| formula | system | theory | remark | impurity segregation energy with respect to a substitutional lattice site in bulk IrAl (negative if bound) [eV] |
|---|---|---|---|---|
| Sn substituting for Ir at the Σ5 (310)[001] symmetric tilt grain boundary in CsCl-type IrAl | substituting on the most open Ir site, one solute atom per 0.85 nm² | DFT (r2SCAN) | not checked against measurements | -2.77 |